{"compound": "Ti2Ir7", "space_group": "Fmmm", "method": "DFT (PBEsol)", "lowest zone-center optical phonon frequency (negative if imaginary) [cm⁻¹]": -91.73}
{"compound": "CuNiAgIn", "space_group": "Pmm2", "method": "SevenNet-0 (machine-learned potential)", "lowest zone-center optical phonon frequency (negative if imaginary) [cm⁻¹]": 55.23}
{"compound": "MgCr3VTe8", "space_group": "R3m", "method": "PET-OMat-S (machine-learned potential)", "lowest zone-center optical phonon frequency (negative if imaginary) [cm⁻¹]": 54.37}
{"compound": "Hf2OsAl3", "space_group": "P63/mmc", "method": "DFT (PBEsol)", "lowest zone-center optical phonon frequency (negative if imaginary) [cm⁻¹]": 81.67}
{"compound": "MnAl6Ge2", "space_group": "P-62m", "method": "hybrid DFT (HSE06)", "lowest zone-center optical phonon frequency (negative if imaginary) [cm⁻¹]": 103.3}
{"compound": "Y5CSe4", "space_group": "I4/m", "method": "SevenNet-0 (machine-learned potential)", "lowest zone-center optical phonon frequency (negative if imaginary) [cm⁻¹]": -94.84}
{"compound": "NaSnCl3", "space_group": "Pm", "method": "SevenNet-l3i5 (machine-learned potential)", "lowest zone-center optical phonon frequency (negative if imaginary) [cm⁻¹]": -47.95}
{"compound": "ordered CaYO2I0.5Br0.5", "space_group": "P4mm", "method": "SevenNet-0 (machine-learned potential)", "lowest zone-center optical phonon frequency (negative if imaginary) [cm⁻¹]": -37.27}
{"compound": "Ba2AuN", "space_group": "Cmcm", "method": "DFT (PBEsol)", "lowest zone-center optical phonon frequency (negative if imaginary) [cm⁻¹]": -67.29}
{"compound": "MgZnSi", "space_group": "P63/mmc", "method": "DFT (PBEsol)", "lowest zone-center optical phonon frequency (negative if imaginary) [cm⁻¹]": -102.8}
{"compound": "Sc2FeZn4Ge2", "space_group": "I4/mmm", "method": "DFT (PBEsol)", "lowest zone-center optical phonon frequency (negative if imaginary) [cm⁻¹]": 73.72}
{"compound": "Hg4Be3Se2Te5", "space_group": "R3m", "method": "PET-OMAD-S (machine-learned potential)", "lowest zone-center optical phonon frequency (negative if imaginary) [cm⁻¹]": 15.32}
{"compound": "InGa3As3Sb", "space_group": "P3m1", "method": "DFT (r2SCAN)", "lowest zone-center optical phonon frequency (negative if imaginary) [cm⁻¹]": 41.65}
{"compound": "ZrPt3Ge4", "space_group": "Pm", "method": "MACE-MPA-0 (machine-learned potential)", "lowest zone-center optical phonon frequency (negative if imaginary) [cm⁻¹]": 46.88}
{"compound": "Fe4CoTl5", "space_group": "P4/mmm", "method": "SevenNet-l3i5 (machine-learned potential)", "lowest zone-center optical phonon frequency (negative if imaginary) [cm⁻¹]": 33.42}
{"compound": "Co15AgSn4", "space_group": "P4/mmm", "method": "DFT (r2SCAN)", "remark": "doubtful", "lowest zone-center optical phonon frequency (negative if imaginary) [cm⁻¹]": -119.1}
{"compound": "ordered SrZr0.5Ti0.5O3", "space_group": "P21/c", "method": "SevenNet-0 (machine-learned potential)", "lowest zone-center optical phonon frequency (negative if imaginary) [cm⁻¹]": 75.94}
{"compound": "V5Pt7", "space_group": "C2/m", "method": "PET-OMat-S (machine-learned potential)", "lowest zone-center optical phonon frequency (negative if imaginary) [cm⁻¹]": 67.61}
{"compound": "SnVS2Se2", "space_group": "P-3m1", "method": "rVV10", "lowest zone-center optical phonon frequency (negative if imaginary) [cm⁻¹]": 28.43}
{"compound": "Cs2UO2Cl4", "space_group": "C2/m", "system": "(010) biaxial strain, ε = +1.5%", "method": "DFT (PBEsol)", "lowest zone-center optical phonon frequency (negative if imaginary) [cm⁻¹]": 28.10, "relative permittivity εr (electronic contribution, averaged over directions)": 2.948, "orientationally averaged refractive index in the long-wavelength limit": 1.717, "experiment": "unstrained Cs2UO2Cl4 (C2/m): refractive index 1.695 (at 589 nm, greatest principal value)"}
{"compound": "C4H12Br4FeP", "space_group": "F-43m", "system": "+2% biaxial strain in the (001) plane, other dimensions held", "method": "SevenNet-l3i5+D3(BJ) (machine-learned potential)", "lowest zone-center optical phonon frequency (negative if imaginary) [cm⁻¹]": 36.24}
{"compound": "C6H14N2Te10", "space_group": "P-1", "method": "rVV10", "lowest zone-center optical phonon frequency (negative if imaginary) [cm⁻¹]": 32.17}
{"compound": "BaZnAlGa2", "space_group": "Imm2", "method": "hybrid DFT (HSE06)", "lowest zone-center optical phonon frequency (negative if imaginary) [cm⁻¹]": 82.04}
{"compound": "Sr2ZrNbO6", "space_group": "I4/m", "method": "DFT (PBEsol)", "lowest zone-center optical phonon frequency (negative if imaginary) [cm⁻¹]": -52.38}